A Cu vacancy adjacent to F in an interstitial position in CuAl [C2/m] (vacancy on the 2a Cu site, cell with β = 125°) was studied in RPBE (remark: not checked against measurements; a lower pair with a displaced host atom isn't counted), where its formation energy relative to that of F's most stable site (extreme Cu-rich limit, where a native defect costs no energy) equals 0.17 eV, its formation energy relative to that of F's most stable site (extreme Al-rich limit, where a native defect costs no energy) equals 0.17 eV and its formation energy relative to that of F's most stable site (chemical potentials midway between their two extremes) equals 0.17 eV.